First-principles data

- cubic AlAs (No. 216), recoiling As atom, 46.9 eV PKA bonded to 4 Al, 144-atom supercell, 0 K, recoil along [-0.08 -1 -0.75], 33° from the direction to a bonded neighbor, impact parameter 0.6 Å relative to the As atom 4.0 Å ahead, single trajectory: PBEsol on r2SCAN geometries (remark: not checked against measurements) highest potential energy of any trajectory frame, referenced to the ideal crystal 28.70 eV
- cubic Ge (No. 227), Se on Ge's site at the 30° Shockley partial, Burgers vector 1/6⟨112⟩, line along ⟨110⟩, glide plane (111), core structure: glide set, with its core atoms paired along the line, one defect per 16.1 Å of line: HSE06 on r2SCAN geometries (remark: the same calculation in r2SCAN missed its lab check in Si; an electronic state is unsure) defect–dislocation binding energy at EF = EV + 0.11 eV, positive for attraction 0.46 eV, defect–dislocation binding energy at EF = EV + 0.61 eV, positive for attraction 1.20 eV
- 5-atom iron cluster on the (111) surface of iridium, lowest-lying isomer found, unreacted with the support: RPBE (remark: the same calculation in r2SCAN+rVV10 missed its lab check) energy per atom to break the cluster up completely into isolated adatoms on the surface 0.15 eV, E_detach (one atom to an isolated adatom) 0.29 eV, ΔE per atom relative to bulk metal 0.34 eV, cluster binding energy per atom with respect to atoms in vacuum (> 0 if bound) 3.93 eV, energy cost of dividing into two surface-bound clusters with 3 and 2 atoms 0.53 eV
- wurtzite GaN, W_Ga defect, q = +1, 2 unpaired spins: r²SCAN W–N interatomic distance (3 closest N neighbours) 1.99 angstrom, W–N bond-stretching stiffness for each of the 3 N atoms closest to W 13.7 eV/Å², interatomic distance r(W–N) to the 4th closest N atom 2.03 angstrom, W–N stretching force constant for the 4th nearest N atom 11.8 eV/Å²
- Zn2SnO4 (P4122) with Mo on 6.25% of the Zn sites (1.5×10²¹ cm⁻³), periodic array of neutral dopants, site beside 6 O, at the undoped r2SCAN lattice, no spin-orbit coupling: LAK on r2SCAN geometries (remark: not checked against measurements) shift of the valence band maximum on doping, referenced to the host atomic cores -0.092 eV, Bloch character retained by the valence band edge 84 %, Mo character of the VBM 0.5 %, difference in valence band edge energy between spin channels (minority minus majority) 0.023 eV, CBM shift upon doping, with host-core alignment 0.002 eV, spectral weight retained by the conduction band edge 98 %
- CH2CHCCH_ads → CHCHCCH_ads + H_ads on aluminum-terminated NiAl(100): rev-vdW-DF2 (remark: not checked against measurements) ΔE of reaction with adsorbates at infinite separation 0.05 eV
- triclinic ordered GeSe0.75S0.25 (No. 2), Zn_Ge defect, ordered alloy, Wyckoff 2i, site coordination 1 S + 2 Se, d_avg = 2.53 Å: HSE distance between Zn and its nearest neighbor S in the 0 charge state 2.27 angstrom, Zn off-site displacement, q = 0 0.80 angstrom, distance between Zn and its nearest neighbor S in the -2 charge state 2.53 angstrom, Zn off-site displacement, q = -2 0.38 angstrom
- diffusion of N on interstitial sites along the (111) twin boundary in NiSi of MnP type: RPBE (remark: not checked against measurements) migration energy barrier in the [1-10] direction 1.33 eV, migration barrier in the plane, perpendicular to [1-10] 1.33 eV, excess migration barrier over bulk for the easiest direction 0.60 eV, migration barrier in the easiest direction minus the bulk's, plus the segregation energy -0.35 eV
- a-In–Ga–Zn–O with cation ratio In:Ga:Zn = 1:2:1, O atom (bonded to 2 Ga and 1 Zn; 3.04 Å from the defect) at interstitial H (charge -1; as H on metal; nearest metals Ga at 1.6 Å, In at 2.1 Å, Zn at 2.9 Å, Zn at 3.4 Å and Zn at 3.4 Å): r²SCAN (remark: not checked against measurements; a learned potential made the glass; usually not the lowest form at this charge; includes a lasting rearrangement of the glass; without the cell's charged background, about 0.2 eV higher per unit of positive charge; with the core hole its sign may differ) initial-state O 1s core-level shift (CLS) from the mean O binding energy in the defect-free film 0.05 eV, defect-induced initial-state shift in the O 1s binding energy of the same atom -0.08 eV
- orthorhombic IrSi (No. 62), Au diffusion by exchange with a vacancy, Si-substitutional, in a pair with V_Si, axes chosen so that c > a > b, rich limits at Δμi = 0 or zero vacancy formation energy, whichever is reached first, without other compounds: RPBE on r2SCAN geometries (remark: the same calculation in r2SCAN missed its lab check; diffusion in real samples may be far faster) Ea for diffusion, equilibrium cv, Ir-rich 2.33 eV, Ea for diffusion, equilibrium cv, Si-rich 3.65 eV
- 3C-SiC (F-43m), Mg on Si's site, 3C polytype, charge 0, spin 1, about C3v symmetry, nucleus: Si with 4 C at 1.89 Å, 3.43 Å from the atom with the most spin, mean of 3 alike: DD-PBE0 on HSE06 geometries integrated spin magnetization in the atom's Voronoi volume -0.001 electrons
- initially clean Cu(110) with 11.2 Cl atoms added per nm², recoil ejection of Cl from the surface, outermost Cl atom with 2 Cl-Cu bonds to the surface, 4.817 eV recoil along the outward surface normal, 0.72 nm² cell, 0 K, single trajectory: r2SCAN molecular dynamics Cl rise (t = 103.72 fs) 3.53 angstrom